{"formula": "CaNiF6 (calcium nickel fluoride)", "sg": "R-3, #148", "case": "O-on-F substitution, 1 of 24 replaced", "xc": "PBEsol", "net magnetic moment of the simulation cell (spin only) [μ_B]": 1, "maximum atom-resolved spin moment [μ_B]": 0.738}
{"formula": "Al2In3NP4", "sg": "Cm, #8", "xc": "HSE06", "length of lattice vector a [angstrom]": 12.97, "cell parameter along the b axis [angstrom]": 3.921, "c-axis lattice parameter [angstrom]": 9.483, "theoretical density [g cm⁻³]": 4.235, "mean nearest-neighbour distance [angstrom]": 2.255, "conventional unit cell angle β [°]": 119.3}
{"formula": "Au3Ag", "sg": "P63/mmc", "case": "(0001) surface, 4.8 Å film", "xc": "PBEsol", "specific surface energy [J/m²]": 0.91}
{"formula": "TlCuBiCl6 (thallium copper bismuth chloride)", "sg": "C2, #5", "case": "(100) face, 10.4 Å slab", "xc": "PBEsol", "specific surface energy [J/m²]": 0.16}